{"formula": "a 3-atom W cluster on Si(100)-(2×1), with one H on each dimer atom", "case": "lowest form found, including any reaction with the surface", "xc": "PBEsol", "remark": "the same calculation in r2SCAN+rVV10 missed its lab check; an atom lies within the surface; includes the cost of raising sunken adatoms to the surface; it reacts with the surface, and a lower structure may well be missing", "energy gain per atom on clustering of isolated adatoms (positive if clustering is favourable) [eV]": 0.75}
{"formula": "Pd_4 on hydroxylated m-HfO₂(-111) (2.3 terminal and 2.3 bridging OH groups per nm²)", "case": "lowest-energy structure found, unreacted with the surface", "xc": "r²SCAN+rVV10", "remark": "this method missed its lab check; may include a change of the surface itself", "energy gain per atom on clustering of isolated adatoms (positive if clustering is favourable) [eV]": 0.12, "energy required to detach a single atom from the cluster onto the bare surface as an isolated adatom [eV]": 0.93, "average binding energy per atom of the supported cluster, free-atom reference (positive = bound) [eV]": 2.85, "fragmentation energy into adsorbed clusters of 2 and 2 atoms [eV]": 1.17}